DFT results

chalcopyrite zinc silicon arsenide, -3.6% (110) biaxial strain | GGA-PBEsol | total energy per atom referenced to zero strain 28.55 meV atom⁻¹ | avg. in-plane stress (+ = tension) -5.960 GPa